Simulation summary

At the r²SCAN+rVV10 level, the reaction O-H* + (O)2BCl* → (O)3B* + HCl (later ligand exchange; following O-H* + BCl3 → O-BCl2* + HCl and then O-H* + O-BCl2* → (O)2BCl* + HCl; the grafted B is bonded to two O of the surface) on a-SiO2 surface, OH coverage 4.1 nm⁻² (1.45 nm² supercell) (remark: one patch of a glass that a learned potential made) shows a TS distance between the H and Cl atoms that become bonded of 1.62 angstrom, a TS distance between the B and O atoms that become bonded of 1.51 angstrom, a TS bond length of the O–H bond that is cleaved of 1.17 angstrom, a TS bond length of the B–Cl bond that is cleaved of 2.52 angstrom and a lower bound on the size of the imaginary frequency along the reaction coordinate at the TS of 760 1/cm.